Within RPBE-D3//r2SCAN+rVV10, NH2 on a free-standing WSe2 monolayer (undissociated, 0.66 molecules/nm²) (remark: not checked against measurements) is found to have an E_ads (negative for stable adsorption) of -0.24 eV.
Within rev-vdW-DF2, the reaction Ru(C2H5)(Cp)* → Ru(C2H5)* + (Cp)* on Ru(10-15) (remark: this method puts whole depositions too far uphill) is found to have a ΔrE for separately adsorbed species of -0.44 eV.
An O atom (bonded to 2 In and 1 Ga; 3.24 Å from the defect) at interstitial H (charge -1; as H on metal; nearest metals Ga at 1.8 Å, In at 2.0 Å, In at 2.7 Å, In at 3.1 Å and In at 3.4 Å) in non-crystalline In-Ga oxide of metal composition In:Ga = 1:1 was studied in LAK on r2SCAN geometries (remark: such values missed their lab check; a learned potential made the glass; usually not the lowest form at this charge; includes a lasting rearrangement of the glass), where its C_Q(¹⁷O) equals 4.83 MHz.
silicon-doped GaAs (F-43m) with a dopant concentration of 8.1×10²⁰ atoms/cm³ (3.7% of the arsenic replaced) (periodic neutral impurities, r2SCAN lattice of the undoped host, spin-orbit coupling neglected) was studied in LAK on r2SCAN geometries (remark: not checked against measurements), where its energy shift of the top of the valence band on doping, with the cores of the host atoms lined up equals 0.131 eV, its valence-band-edge spectral weight after doping equals 94 %, its percentage contribution of silicon to the valence band maximum (VBM) equals 5.3 %, its CBM energy of the doped crystal relative to the pristine CBM, after alignment at the host cores equals 0.079 eV, its spectral weight PKm(k) of the conduction band edge state equals 93 % and its fraction of the conduction band edge state on silicon equals 0.4 %.
Within r2SCAN, the 14 non-hydroxyl O atoms (those within 4 Å of the defect) at interstitial H (charge -1; as a hydroxyl; nearest metals Zn at 2.4 Å, Ga at 2.5 Å, Ga at 2.5 Å, In at 2.7 Å and Zn at 3.2 Å) in amorphous InGaZnO4 (a-InGaZnO4) (remark: not checked against measurements; a learned potential made the glass; metals trap two of the electrons, and in HSE06 such forms are almost never as stable as charge +1; includes a lasting rearrangement of the glass; without the cell's charged background, about 0.2 eV higher per unit of positive charge) is found to have an average initial-state O 1s BE shift vs. the same atoms in the defect-free cell of 0.02 eV.
Within r2SCAN+rVV10, the etch step *Hf + *OH + HF(g) → *Hf-F + H2O(g) (HF turning OH into H2O; once the site has reacted with 1 HF) on bare monoclinic HfO2(001) (1.06 nm² cell) (remark: the surface is metastable, as it has a lower form) is found to have a ZPE correction to Ea (from the adsorbed state) of -0.08 eV, a ΔZPE‡ (separated reactants → TS) of 0.00 eV, a ΔZPE_ads (before reaction) of 0.08 eV and a ΔZPE of reaction (separated reactants → separated products) of 0.00 eV.
Within transition-state theory on optB88-vdW//r2SCAN+rVV10, the reaction Si-H* + SiCl4 → Si-SiCl3* + HCl on Si(100)-(2×1) with two H per dimer, one on each dimer atom (supercell area 1.18 nm², p_gas = 10 Pa) (remark: r2SCAN+rVV10 missed its lab check on sticking probabilities; an upper limit; other bonds change too; with estimated vibrations) is found to have a log10(k/s⁻¹) from the adsorbed state at 250 °C of -5.5.
gaseous IrH(PF3)⁺ (doublet, cation of: hydrido(trifluorophosphine)iridium) was studied in ωB97X-D3(BJ), where its interatomic distance d(Ir-H) equals 1.534 angstrom, its interatomic distance d(Ir-P) equals 2.128 angstrom and its ∠H–Ir–P equals 84 degrees.
An O atom (bonded to 2 Ga and 1 Zn; 2.91 Å from the defect) at an O vacancy (charge 0; the missing O was bonded to 2 Ga and 1 Zn; nearest metals Ga at 1.4 Å, Ga at 1.6 Å, Zn at 1.7 Å, Zn at 3.3 Å and Zn at 3.4 Å) in non-crystalline Ga-Zn oxide of metal composition Ga:Zn = 1:5 was studied in LAK on r2SCAN geometries (remark: such values missed their lab check; a learned potential made the glass), where its C_Q(¹⁷O) equals 5.08 MHz.
Within ωB97M-V/SMD//B3LYP-D4 with no outer waters, aqueous C6H21N4³⁺ (singlet, protonated at amine N ×3; ligand, in any protonation state: triethylenetetramine) is found to have a highest occupied molecular orbital (HOMO) energy of -9.560 eV, an E_LUMO (possibly a diffuse state) of 0.786 eV, an implicit solvation energy of -1751.5 kJ/mol and a μ (center-of-mass origin) of 14.19 D.
Within HSE06 on r2SCAN+rVV10 geometries, Mg/Nb co-doped rocksalt GaN with 33.3% Mg and 16.7% Nb on the cation sites (zero external stress, random alloy modelled by one Ga24Mg16Nb8N48 SQS) (remark: the same calculation in r2SCAN+rVV10 missed its lab check) is found to have an energy difference from the wurtzite phase, E − E_wurtzite of 276.4 meV per formula unit.
an isolated pair of neutral Ar and Ni atoms (lowest electronic state found, relative to the separate atoms) was studied in scalar-relativistic LDA (remark: not checked against measurements), where its pair potential V(r) at r = 1.1 Å equals 37.54 eV, its pair potential V(r) at r = 1.2 Å equals 23.09 eV, its pair potential V(r) at r = 1.3 Å equals 13.73 eV, its pair potential V(r) at r = 1.4 Å equals 7.770 eV, its pair potential V(r) at r = 1.5 Å equals 4.077 eV and its pair potential V(r) at r = 1.6 Å equals 1.875 eV.
Pb3Y (space group Pm-3m, no. 221) (relaxed using the r2SCAN functional) was studied in LAK, where its resistivity–mean free path product, constant-λ approximation equals 10.1 ×10⁻¹⁶ Ω m².
Within HSE06 on r2SCAN+rVV10 geometries, wurtzite AlN with Ca on 16.7% of the cation sites and Zr on 16.7% of the cation sites (stress-free, one quasi-random Al32Ca8Zr8N48 cell, lowest unconstrained path found for polarization reversal in 48 formula units) (remark: not checked against measurements) is found to have an energy barrier to polarisation reversal, ΔEb of 25.3 meV per formula unit.
gaseous InCl2I⁺ (doublet, cation of: dichloroiodoindium) was studied in ωB97X-D3(BJ), where its energy of zero-point vibrations equals 0.076 eV.
Within r2SCAN ΔSCF on r2SCAN+rVV10 geometries, an O atom (in BCl3HHfO2; bonded to B and Hf; accepting an H bond from O) of the adsorbed product of the step B-O-H* + HfCl4 → B-O-HfCl3* + HCl (earlier: BCl3 binds at O-H and loses Cl as HCl, then H2O replaces the grafted group's Cl with OH, releasing HCl (twice)) on α-cristobalite SiO2(101) with 4.9 single silanols per nm² (coverage 0.61 per nm²) (remark: its lab check passed, but had no case like this; the product may have lower forms) is found to have an O 1s core-level binding energy (CLBE, from the surface's pre-adsorption vacuum level, aligned to one measured peak) of 537.19 eV, an O 1s chemical shift referenced to the substrate's own O 1s line of -0.78 eV, an initial-state contribution to the O 1s core-level shift relative to the substrate peak of -0.39 eV and a final-state relaxation term in BE(O 1s) − BE(substrate O 1s) of -0.39 eV.
Within rev-vdW-DF2//r2SCAN+rVV10, the reaction Mo(NtBu)2(NMe2)2 → Mo(NtBu)2(NMe2)* + NMe2* (Mo(NtBu)2(NMe2)2 = bis(tert-butylimido)bis(dimethylamido)molybdenum) at a full inhibitor layer of butanal (bound by butanal → C4H7O* + ½ H2; 5.6 per nm²), less one molecule per cell, on clean TiN (100) facet (1.78 nm² surface unit cell) (remark: not checked against measurements; a product has no bond to the surface, and might desorb) is found to have a reaction energy from the separated reactants to the adsorbed products of 0.69 eV.
Diffusion of interstitial Fe in beta-N4Si3 (space group P63/m, no. 176) (path: the lowest for long-range travel along one line, charge 0) was studied in r2SCAN (remark: the supercell may bias an open shell's anisotropy; not checked against measurements), where its strain derivative of the migration barrier for biaxial strain in the (001) plane (tensile positive) equals -69 meV/%, its minimum strain derivative of the migration barrier over orientations, uniaxial stress along [100] (tensile strain positive) equals -38 meV/% and its maximum strain derivative of the migration barrier over orientations, uniaxial stress along [100] (tensile strain positive) equals -7 meV/%.
Substitutional Ge (Mo site) at the 1/2⟨111⟩ dislocation of edge character in Mo (space group Im-3m, no. 229) (Burgers vector b = 1/2⟨111⟩, ξ = ⟨112⟩, glide on (110), linear defect density of 1 per 7.7 Å) was studied in PBEsol (remark: the same calculation in r2SCAN missed its lab check in other metals), where its Eb to the dislocation, positive if attractive equals 0.88 eV.
Within r2SCAN, an O atom (bonded to 2 Ga and 1 Zn; 2.86 Å from the defect) at an O vacancy holding two H (charge +2; as one H on metal and a hydroxyl; the missing O was bonded to 1 In, 1 Ga and 1 Zn; nearest metals Ga at 2.1 Å, Zn at 2.5 Å, In at 2.7 Å, Zn at 3.3 Å and Ga at 3.5 Å) in a-InGaZnO (In:Ga:Zn = 1:3:6) (remark: such values missed their lab check; a learned potential made the glass) is found to have a C_Q(¹⁷O) of 4.83 MHz and a quadrupole asymmetry parameter η of 0.47.
Within r2SCAN+rVV10, NH2/α-Al2O3(0001) (clean surface) (undissociated, 0.73 molecules/nm²) is found to have a shortest N-Al bond length between adsorbate and surface of 1.90 angstrom and a maximum adsorption-induced N–H bond length change of -0.010 angstrom.
Within ωB97M-V/SMD//B3LYP-D4, the aqueous cleavage of the Si-Sn bond of Si(OH)3-SnH3 (a cluster model of SiGeSn) by OH⁻ (3 further explicit waters, etchant at 1 mol/L, associative path) (remark: this method missed its lab check) is found to have an electronic energy of the product complex relative to the isolated reactants of -167.3 kJ/mol.
Within transition-state theory on ωB97M(2)//PBE0-D3(BJ), the gas-phase reaction Mo(NEtMe)6 → Mo(NHMe)(NEtMe)5 + C2H4 (remark: not checked against measurements; far from the other functionals) is found to have a log10(k∞/s⁻¹) at 200 °C of -20.2, a log10(k∞/s⁻¹) at 300 °C of -14.2 and a log10(k∞/s⁻¹) at 400 °C of -10.0.
6-atom copper cluster on an unsupported MoS2 monolayer with one out of 16 upper-layer S atoms missing (most favorable adsorption geometry found, cluster unreacted with the surface) was studied in PBEsol (remark: the same calculation in r2SCAN+rVV10 missed its lab check), where its formation energy per atom with respect to bulk metal equals 1.05 eV and its per-atom atomisation energy of the adsorbed cluster into gas-phase atoms, leaving the clean slab equals 3.03 eV.
Within HSE06 on r2SCAN geometries, an In atom (bonded to 5 O and 1 H; to 6 O without the defect; 2.15 Å from the defect) at an O vacancy holding one H (charge -1; as H on metal; the missing O was bonded to 2 In and 1 Ga; nearest metals Ga at 1.9 Å, In at 2.2 Å, In at 2.5 Å, In at 3.5 Å and In at 3.7 Å) in a-InGaZnO (In:Ga:Zn = 3:1:1) (remark: such values missed their lab check, which had only other elements; a learned potential made the glass; it may ionize in a larger cell; metals trap two of the electrons, and in HSE06 such forms are almost never as stable as charge +1) is found to have a ¹¹⁵In nuclear quadrupole coupling constant (C_Q) of 270 MHz.
the gas-phase reaction SiMe(NH2)3 → SiMe(NH2)2 + NH2 was studied in CCSD(T)//PBE0-D3(BJ) (remark: not checked against measurements), where its BDE_298 equals 466.6 kJ/mol.
Within ωB97M-V//ωB97X-D3(BJ), gaseous Ga(C5Me5) (name: (pentamethylcyclopentadienyl)gallium) (remark: not checked against measurements) is found to have a vertical ionisation energy (VIE) of 7.68 eV.
Within HSE06, a complex of In on the Ga site and a N-site vacancy in wurtzite GaN (space group P63mc, no. 186) (net spin moment: 0 μB for charge +3, 1 μB for charge +2) is found to have a (+3/+2) charge transition level above the VBM of 0.06 eV and a (+3/+2) charge transition level below the CBM of 3.15 eV.
Within rev-vdW-DF2//r2SCAN+rVV10, the etch reaction ZrF4(s) + 3 Hacac(g) → ZrF(acac)3(g) + 3 HF(g) of ZrF4 in its bulk form (space group C2/c) (remark: only r2SCAN+rVV10 has a lab check's verdict) is found to have an energy change of the overall reaction per etched atom of 1.99 eV.
A Zn atom (bonded to 5 O at 1.99 to 2.23 Å) in a-InGaZnO (In:Ga:Zn = 1:1:4) (pristine, quenched model 1) was studied in r2SCAN with semicore states (remark: such values missed their lab check; a learned potential made the glass), where its C_Q (e²qQ/h) of ⁶⁷Zn equals -14.2 MHz.
Within CCSD(T)//ωB97X-D3(BJ), the gas-phase dissociative electron attachment e⁻ + AcOMe → CH3OCO + CH3⁻ (parent molecule: methyl acetate) (remark: not checked against measurements) is found to have a minimum energy thermochemically required for the reaction at 0 K of 3.96 eV.
HF on clean Nb(110) (undissociated, 0.81 molecules/nm²) was studied in r2SCAN+rVV10 (remark: at best metastable, as a reacted form is lower in r2SCAN+rVV10), where its net QTAIM charge of the adsorbate equals -0.18 e and its ΔΦ equals 0.00 eV.